{"formula": "low-cristobalite SiO2(101) with 4.9 single silanol groups per square nanometre", "case": "reaction O-Ni(dmamp)* + H2O → O-Ni(OH)* + Hdmamp (co-reactant's ligand exchange; following O-H* + Ni(dmamp)2 → O-Ni(dmamp)* + Hdmamp; the grafted Ni is bonded to one O and one OH of the surface; dmamp = 1-dimethylamino-2-methyl-2-propoxo), in-plane supercell area 1.63 nm²", "xc": "ωB97M-V//r2SCAN+rVV10", "remark": "not checked against measurements; its electronic state is in doubt; the reference surface isn't in its lowest form; the reference surface relaxed to a lower form", "pre-reaction adsorption energy, negative when bound [eV]": -0.37, "energy of the separated products relative to the separated reactants [eV]": 1.30, "energy of the separated products relative to the separated reactants, at the best site found [eV]": 1.03, "energy of the adsorbed products relative to the separated reactants, before desorption [eV]": -0.16}
{"formula": "β-Ga2O3(010), hydroxylated, terminal OH 5.8 nm⁻², bridging OH 5.8 nm⁻²", "case": "reaction O-GaEt2* + H2O2 → O-GaEt(OEt)* + H2O (oxidant's insertion; following O-H* + GaEt3 → O-GaEt2* + C2H6; the grafted Ga is bonded to one O and one OH of the surface), in-plane supercell area 1.37 nm²", "xc": "rev-vdW-DF2//r2SCAN+rVV10", "remark": "not checked against measurements", "pre-reaction adsorption energy, negative when bound [eV]": -0.98, "energy of the separated products relative to the separated reactants [eV]": -4.09, "energy of the separated products relative to the separated reactants, at the best site found [eV]": -4.17, "energy of the adsorbed products relative to the separated reactants, before desorption [eV]": -4.64, "energy required to desorb the gaseous product [eV]": 0.55}
{"formula": "bare (1-102)-oriented α-Al2O3 surface", "case": "etch step COF2(g) → COF (on 1 Al and 1 O) + F (on 1 Al) (COF2 breaking its C-F bond), A_cell = 1.22 nm²", "xc": "HSE06-D3(BJ)//r2SCAN+rVV10", "remark": "not checked against measurements", "initial-state adsorption energy E_ad (negative for binding) [eV]": -0.40, "energy of the product state with respect to the non-interacting reactants [eV]": -2.52}
{"formula": "hydroxylated m-HfO2(-111) with 2.3 terminal and 2.3 bridging OH groups per nm²", "case": "reaction Co(CO)3(NO) → Co(CO)2(NO)* + CO (neutral ligand's displacement), in-plane supercell area 1.31 nm²", "xc": "HSE06-D3(BJ)//r2SCAN+rVV10", "remark": "not checked against measurements; a more strongly bound state lies off this path; its electronic state is in doubt", "pre-reaction adsorption energy, negative when bound [eV]": -0.78}
{"formula": "Si(110) surface with each topmost Si atom bonded to one H atom", "case": "etch step (*Si)(*SiH)2Si(NH2) + H2O(g) → (*Si)(*SiH)Si(NH2)(OH) + *SiH2 (H2O breaking the Si-Si chain bond), A_cell = 1.25 nm²", "xc": "HSE06-D3(BJ)//r2SCAN+rVV10 with a ωB97M-V cluster correction", "remark": "not checked against measurements", "initial-state adsorption energy E_ad (negative for binding) [eV]": -0.27, "energy of the product state with respect to the non-interacting reactants [eV]": 0.23}
{"formula": "anatase TiO2(001) with a terminal hydroxyl coverage of 4.7 OH/nm²", "case": "reaction O-H* + Ti(OMe)4 → O-Ti(OMe)3* + MeOH (first ligand exchange), in-plane supercell area 1.28 nm²", "xc": "r2SCAN+rVV10", "remark": "not checked against measurements", "pre-reaction adsorption energy, negative when bound [eV]": -2.34, "energy of the separated products relative to the separated reactants [eV]": -1.13, "energy of the separated products relative to the separated reactants, at the best site found [eV]": -1.49, "energy of the adsorbed products relative to the separated reactants, before desorption [eV]": -1.56, "energy required to desorb the gaseous product [eV]": 0.43}
{"formula": "bare Ge(100)-p(2×2), buckled-dimer reconstruction", "case": "reaction TiCl4 → TiCl3* + Cl* (dissociative adsorption), in-plane supercell area 1.28 nm²", "xc": "RPBE//r2SCAN+rVV10", "remark": "not checked against measurements", "pre-reaction adsorption energy, negative when bound [eV]": 0.25, "overall reaction energy, from the separated reactants to the product [eV]": -0.17, "ΔE_rxn from the separated reactants to the product, at the most favourable site found [eV]": 0.01}
{"formula": "H-terminated 4H-SiC(0001) (one H per surface Si atom)", "case": "etch step (*C)3Si• + COF2(g) → (*C)3SiF + COF(g) (the dangling bond taking F from COF2), A_cell = 0.98 nm²", "xc": "HSE06-D3(BJ)//r2SCAN+rVV10 with a CCSD(T) cluster correction", "remark": "not checked against measurements; on the hexagonally stacked one of this polytype's two terraces", "initial-state adsorption energy E_ad (negative for binding) [eV]": -0.15, "ΔE_rxn with reactants and products at infinite separation [eV]": -1.52, "reaction energy before product desorption (relative to isolated reactants) [eV]": -1.67, "E_des of the gaseous product [eV]": 0.16}
{"formula": "β-Si3N4(0001) surface with 6.0 OH/nm² and 6.0 NH/nm²", "case": "reaction O-H* + InMe3 → O-InMe2* + CH4 (first ligand exchange), A_cell = 1.50 nm²", "xc": "RPBE//r2SCAN+rVV10", "remark": "not checked against measurements", "reactant E_ad (negative for exothermic adsorption) [eV]": 0.14, "reaction energy with reactants and products at infinite separation [eV]": -1.06, "E(separated products) − E(separated reactants) at the best site found [eV]": -1.00, "reaction energy ΔE_r before product desorption, referenced to the separated reactants [eV]": -0.93, "ΔE_des (gaseous product) [eV]": -0.13}
{"formula": "hydroxylated Y2O3 (bixbyite) (111), 3.1 bridging OH/nm^2", "case": "reaction O-Y(MeCp)2* + H2O → O-Y(MeCp)(OH)* + MeCpH (co-reactant's ligand exchange; following O-H* + Y(MeCp)3 → O-Y(MeCp)2* + MeCpH; the grafted Y is bonded to one O and one OH of the surface), in-plane supercell area 1.94 nm²", "xc": "HSE06-D3(BJ)//r2SCAN+rVV10", "remark": "not checked against measurements", "pre-reaction adsorption energy, negative when bound [eV]": -1.02, "energy of the separated products relative to the separated reactants [eV]": 0.44, "energy of the separated products relative to the separated reactants, at the best site found [eV]": -0.33, "energy of the adsorbed products relative to the separated reactants, before desorption [eV]": -0.22, "energy required to desorb the gaseous product [eV]": 0.65}